Crystal & Space group & System & Method & Formation energy [eV atom⁻¹] & measured \\
\hline
Ba2LuUO6 & Fm-3m & - & DFT-PBE & -3.23 & - \\
BaV2Cl6 & P-31m & - & r²SCAN+U & -2.02 & - \\
CuTe2Br & P21/c & - & r²SCAN+rVV10 & -0.24 & - \\
Cs2KTl2F5 & P4_2/m & - & DFT (r2SCAN) & -2.44 & - \\
Ba2(O2)F2 & I4/mmm & - & DFT (r2SCAN) & -2.93 & - \\
LaTa2O6 & C2/c & - & DFT (r2SCAN) & -3.22 & - \\
La2Ir8B7 & P1 & - & DFT-PBE & -0.52 & - \\
EuBiO2I & Cmcm & - & DFT-PBE & -1.80 & - \\
NiZrTa2O8 & P2 & - & DFT-PBE & -2.61 & - \\
HfNiBe2 & Cmcm & - & DFT (r2SCAN) & -0.30 & - \\
TlTaSe3 & P63mc & - & HSEsol & -0.68 & - \\
HgAu2Ti4N3 & R-3m & - & DFT (r2SCAN) & -1.27 & - \\
Y2CoMnO6 & P2_1/c & - & r²SCAN+U+rVV10 & -2.88 & - \\
Na2CuNiO4 & P2/m & - & r²SCAN+U & -1.25 & - \\
BeCN2 & I-42d & no spin & DFT (r2SCAN) & -0.53 & - \\
NaMnIO6 & P312 & - & r²SCAN+U & -1.23 & - \\
LiNi4Ga & Amm2 & - & DFT-PBE & -0.18 & - \\
AgAsSe2 & P21/c & - & DFT (r2SCAN) & -0.13 & AgAsSe2 (phase not stated): formation enthalpy -54.4 kJ/mol, or -0.141 eV/atom (298 K, EMF) \\
BaHfTe3 & Pnma & - & r²SCAN+rVV10 & -1.44 & - \\
KCrGeTe3 & P-31m & - & DFT-PBE & -0.35 & - \\
Cs2Ni(CN)3 & I-4 & - & DFT (r2SCAN) & -0.27 & - \\
Ti2CuBe3 & R-3m & - & DFT (r2SCAN) & -0.23 & - \\
Ta3ReS6 & Pm & - & DFT (r2SCAN) & -0.99 & - \\
Cs2Mn2O(AsO4)2 & R-3m & - & r²SCAN+U & -1.76 & - \\